| crystal | symmetry | system | method | remark | result |
|---|---|---|---|---|---|
| Cs2FeBrF6 | I4/mmm | +1.2% uniaxial strain along [110] | MACE-MPA-0 (machine-learned potential) | - | strain energy per atom 0.288 meV/atom; stress along the uniaxial loading direction (positive for tension) 0.373 GPa |
| AlGa2PAs2 | Imm2 | - | HSEsol | doubtful | me* 0.34 m_e |
| BiNaBaTe3 | P21/m | - | hybrid DFT (HSE06) | - | theoretical Eg (direct) 1.119 eV |
| Ba2TiO3F2 | P4/nmm | - | DFT (r2SCAN) | - | volume 15.6 Å³/atom |
| SnCdSi2O7 | C2 | - | DFT (r2SCAN) | - | directionally averaged hole effective mass (harmonic mean) 1.766 m_e; 50th-percentile optical transition energy 11.66 eV |
| AgPbOBr | P4/nmm | at 3 GPa | rVV10 | - | volume 24.0 Å³/atom |
| ZnPd2Ca2 | Immm | - | r²SCAN+D3(BJ) | - | volume 20.7 Å³/atom |
| Ni3MoSi5 | P3m1 | - | PET-OMat-S (machine-learned potential) | - | enthalpy of formation -0.27 eV atom⁻¹ |